crystal, symmetry, functional, remark, formation energy [eV/atom]
Mg3HfTi2Pt6 intermetallic, "Cmmm, orthorhombic", optB86b-vdW, doubtful: it includes the strain energy of another functional's geometry, -0.93
MnIr2 intermetallic, "Cmcm, orthorhombic", LDA, not the ground state; doubtful: it includes the strain energy of another functional's geometry, -0.14
titanium manganese fluoride (Ti2MnF9), "P-3m1, trigonal", HSE06, -, -3.44
VRuCrPt intermetallic, "Pmmm, orthorhombic", OFR2, doubtful: it includes the strain energy of another functional's geometry, -0.22
SnB2O3F2, "P31m, trigonal", SevenNet-0 (machine-learned potential), -, -2.38
lanthanum copper silicide (LaCu2Si), "Cmcm, orthorhombic", r2SCAN, -, -0.39
sodium cadmium indium selenide (NaCd2InSe4), "I-42m, tetragonal", PBEsol, -, -0.65
SrMnInP, P4/nmm, r2SCAN, -, -0.66
PbGeS3, "P-31m, trigonal", vdW-DF3-opt1, doubtful: it includes the strain energy of another functional's geometry, -0.37
AgZn5, P4/mmm, SOGGA, -, 0.00
Ba2SrY3Ag3Ga3, "Imm2, orthorhombic", BLYP, doubtful: it includes the strain energy of another functional's geometry, -0.34
Zn7HgSe7Te, "P3m1, trigonal", r2SCAN, -, -0.71